Simulation summary

Task: estimate the DFT-r2SCAN result for Sc2Pt3Zn2 (space group C2/m).
Answer: Sc 3d PDOS per atom integrated over occupied states 1.9, scandium 3d band centre (filled states only, Fermi level at zero) -2.86 eV, Pt 5d PDOS per atom integrated over occupied states 9.1, platinum 5d band centre (filled states only, Fermi level at zero) -3.58 eV, Zn 3d PDOS per atom integrated over occupied states 10 and zinc 3d band centre (filled states only, Fermi level at zero) -7.40 eV

Task: estimate the DFT-r2SCAN result for tetragonal GaZn3Pt12 (space group P4/mmm).
Answer: Ga 4p PDOS per atom integrated over occupied states 2.2 and gallium 4p band centre (filled states only, Fermi level at zero) -4.99 eV

Task: estimate the DFT-r2SCAN result for cubic ScGd3O (space group Pm-3m).
Answer: Gd 5d PDOS per atom integrated over occupied states 2.2, gadolinium 5d band centre (filled states only, Fermi level at zero) -1.35 eV, Gd 4f PDOS per atom integrated over occupied states 7.0, gadolinium 4f band centre (filled states only, Fermi level at zero) -5.31 eV, Sc 3d PDOS per atom integrated over occupied states 1.6 and scandium 3d band centre (filled states only, Fermi level at zero) -0.74 eV

Q: What does DFT-r2SCAN give for Ba3PaTi2O9 (space group P-3m1)?
A: The Ti 3d PDOS per atom integrated over occupied states is 2.1, the titanium 3d band centre (filled states only, Fermi level at zero) is -4.86 eV, the O 2p PDOS per atom integrated over occupied states is 4.9 and the oxygen 2p band centre (filled states only, Fermi level at zero) is -5.00 eV.